1. α-Al₂BaGe₂: r²SCAN+rVV10 elongation of the equilibrium shape 1.03, flatness of the equilibrium shape 1.07, share of the equilibrium shape on its main form of face 23 %, mean surface energy of the equilibrium shape 0.95 J/m², formation energy of a 5 nm particle -0.327 eV per atom, sphericity of the equilibrium shape 0.95
2. HfN₆Y₅ (C2/m): r2SCAN elongation of the equilibrium shape 1, flatness of the equilibrium shape 1, share of the equilibrium shape on its main form of face 67 %, mean surface energy of the equilibrium shape 1.22 J/m², formation energy of a 5 nm particle -1.822 eV per atom, sphericity of the equilibrium shape 0.81
3. AsSb₃Te₂ (P3̄m1): r²SCAN+D4 elongation of the equilibrium shape 1, flatness of the equilibrium shape 2.33, share of the equilibrium shape on its main form of face 47 %, mean surface energy of the equilibrium shape 0.29 J/m², formation energy of a 5 nm particle 0.052 eV per atom, sphericity of the equilibrium shape 0.83
4. Al₂CsLiZn₁₂ (Amm2): r²SCAN+rVV10 elongation of the equilibrium shape 1.03, flatness of the equilibrium shape 1.96, share of the equilibrium shape on its main form of face 47 %
5. Ba4Zr4Al14Te (P4/mmm): r2SCAN elongation of the equilibrium shape 1, flatness of the equilibrium shape 2.26, share of the equilibrium shape on its main form of face 52 %, mean surface energy of the equilibrium shape 0.63 J/m², formation energy of a 5 nm particle -0.331 eV per atom
6. Ag₂SSnTe₃Zn (Cm): r²SCAN+rVV10 elongation of the equilibrium shape 1.05, flatness of the equilibrium shape 1, share of the equilibrium shape on its main form of face 20 %, mean surface energy of the equilibrium shape 0.43 J/m², formation energy of a 5 nm particle -0.165 eV per atom, sphericity of the equilibrium shape 0.95
7. GeSc₁₈Te₂₈ (R3): r²SCAN+rVV10 elongation of the equilibrium shape 1
8. Lu2W3O12 (Pbcn): r2SCAN (remark: with most of the surface rearranged) elongation of the equilibrium shape 1.07, flatness of the equilibrium shape 1.29, share of the equilibrium shape on its main form of face 40 %, mean surface energy of the equilibrium shape 0.55 J/m², formation energy of a 5 nm particle -2.736 eV per atom, sphericity of the equilibrium shape 0.87
9. Ba₂Cd₂HNd₂ (P4̄m2): r²SCAN+rVV10 elongation of the equilibrium shape 1, flatness of the equilibrium shape 1.8, share of the equilibrium shape on its main form of face 44 %, mean surface energy of the equilibrium shape 0.58 J/m², formation energy of a 5 nm particle -0.196 eV per atom, sphericity of the equilibrium shape 0.85
10. Sc₅Se₅Si (C2/m): r²SCAN+rVV10 elongation of the equilibrium shape 1.06, flatness of the equilibrium shape 1.06, share of the equilibrium shape on its main form of face 34 %, mean surface energy of the equilibrium shape 0.76 J/m², formation energy of a 5 nm particle -1.621 eV per atom, sphericity of the equilibrium shape 0.83
11. FePd5 (Cmmm): r2SCAN elongation of the equilibrium shape 1.01, flatness of the equilibrium shape 1.06, mean surface energy of the equilibrium shape 1.66 J/m², formation energy of a 5 nm particle 0.058 eV per atom, sphericity of the equilibrium shape 0.94
12. AgSe₅Ta₃₅Te₅ (P2): r²SCAN+rVV10 elongation of the equilibrium shape 1, flatness of the equilibrium shape 5.4, share of the equilibrium shape on its main form of face 74 %, mean surface energy of the equilibrium shape 0.72 J/m², formation energy of a 5 nm particle -0.046 eV per atom, sphericity of the equilibrium shape 0.58